Computed values

[Si(C6H4O2)3]²⁻ dianion in the aqueous phase, octahedral, singlet, ligand bound by 6 phenolic O; ligand, in any protonation state: catecholate
functional: B3LYP-D4/C-PCM with 12 explicit outer waters
mean bond length from Si to the ligand's phenolic O: 1.793 Å
number of H-bonds donated to outer-shell waters: 0.00
count of accepted hydrogen bonds from outer-sphere water: 6

[Si(C6H4O2)2(OH)2]²⁻ dianion in the aqueous phase, octahedral, singlet, ligand bound by 4 phenolic O; ligand, in any protonation state: catecholate
functional: B3LYP-D4/C-PCM with 12 explicit outer waters
mean bond length from Si to the ligand's phenolic O: 1.819 Å
d_avg(Si–OH): 1.755 Å
number of H-bonds donated to outer-shell waters: 1
count of accepted hydrogen bonds from outer-sphere water: 8